PBE predicts that antimony at the zinc position (site 1 of 3) in BeZnO₂ (P3m1) (1 of 12 replaced) has an a-axis length of 2.968 Å, a unit cell dimension c of 15.32 Å, a ⟨dNN⟩ (dopant site, 4-fold coordination) of 2.161 Å and a relative change in volume per atom of 1.270 %. PBEsol gives TiGe3Si2N8 (Pm) an a-axis length of 7.912 Å, a lattice constant b of 3.038 Å and a unit cell dimension c of 7.924 Å.